First-principles data

At the r²SCAN level, Tb4GeTe3 (space group Cmmm) shows a width of the hyperbolic range of photon energy of 0.00 eV, a chroma C* of 4, a lightness L* of 62, a redness a* of -1, a yellowness b* of 4 and a least plasma energy over polarisations of 3.49 eV. According to r²SCAN, MnP-type WP (space group Pnma) has a width of the hyperbolic range of photon energy of 0.00 eV, a chroma C* of 5, a lightness L* of 77.7, a redness a* of 1, a yellowness b* of 4 and a least plasma energy over polarisations of 2.77 eV. At the r²SCAN level, PrY3Zn2 (space group P21/m) shows a width of the hyperbolic range of photon energy of 0.00 eV, a chroma C* of 5, a lightness L* of 79, a redness a* of 1, a yellowness b* of 5 and a least plasma energy over polarisations of 1.24 eV. At the r²SCAN level, Fe13Pb2 (space group #2) shows a width of the hyperbolic range of photon energy of 0.00 eV, a chroma C* of 3, a lightness L* of 78.2, a redness a* of 1, a yellowness b* of 3 and a least plasma energy over polarisations of 4.15 eV. According to r²SCAN, TmNi4Cd (space group #216) has a width of the hyperbolic range of photon energy of 0.00 eV, a chroma C* of 14, a lightness L* of 83, a redness a* of 0.00, a yellowness b* of 14 and a least plasma energy over polarisations of 3.76 eV. According to r²SCAN, Tb2GeSi (space group Amm2) has a width of the hyperbolic range of photon energy of 0.47 eV, a chroma C* of 4, a lightness L* of 71, a redness a* of 2, a yellowness b* of -3 and a least plasma energy over polarisations of 1.96 eV. At the r²SCAN level, Ni3Cu13 (space group #38) shows a width of the hyperbolic range of photon energy of 0.00 eV, a chroma C* of 5, a lightness L* of 85, a redness a* of 0.00, a yellowness b* of 5 and a least plasma energy over polarisations of 5.73 eV. At the r²SCAN level, anti-NiAs-type niobium nitride shows a width of the hyperbolic range of photon energy of 0.16 eV, a chroma C* of 4, a lightness L* of 73, a redness a* of 2, a yellowness b* of -4 and a least plasma energy over polarisations of 2.91 eV. According to r²SCAN, Zr8C3N2 (space group #166) has a width of the hyperbolic range of photon energy of 0.00 eV, a chroma C* of 8, a lightness L* of 75, a redness a* of 3, a yellowness b* of 7 and a least plasma energy over polarisations of 2.47 eV. According to r²SCAN, BaPtGaSn2 (space group #107) has a width of the hyperbolic range of photon energy of 0.00 eV, a chroma C* of 2, a lightness L* of 75.9, a redness a* of 2, a yellowness b* of -1 and a least plasma energy over polarisations of 3.73 eV. At the r²SCAN level, Cu2Sn (space group P63/mmc) shows a width of the hyperbolic range of photon energy of 0.00 eV, a chroma C* of 5, a lightness L* of 91, a redness a* of 1, a yellowness b* of 4 and a least plasma energy over polarisations of 6.31 eV. According to r²SCAN, Ir2SnSi (space group #59) has a width of the hyperbolic range of photon energy of 0.00 eV, a chroma C* of 3, a lightness L* of 76, a redness a* of 0.00, a yellowness b* of 3 and a least plasma energy over polarisations of 4.35 eV. According to r²SCAN, Cu15Si4 (space group #220) has a width of the hyperbolic range of photon energy of 0.00 eV, a chroma C* of 1, a lightness L* of 78.8, a redness a* of 1, a yellowness b* of 0.0 and a least plasma energy over polarisations of 4.22 eV. At the r²SCAN level, Fe5Sn2B (space group #140) shows a width of the hyperbolic range of photon energy of 0.00 eV, a chroma C* of 7, a lightness L* of 81, a redness a* of 1, a yellowness b* of 6 and a least plasma energy over polarisations of 3.52 eV. At the r²SCAN level, Sc5O (space group C2/c) shows a width of the hyperbolic range of photon energy of 0.00 eV, a chroma C* of 1, a lightness L* of 75.3, a redness a* of -1, a yellowness b* of 1 and a least plasma energy over polarisations of 1.19 eV. At the r²SCAN level, CaCu3Ga2 (space group #191) shows a width of the hyperbolic range of photon energy of 0.00 eV, a chroma C* of 2, a lightness L* of 79.5, a redness a* of 2, a yellowness b* of 0.0 and a least plasma energy over polarisations of 5.03 eV.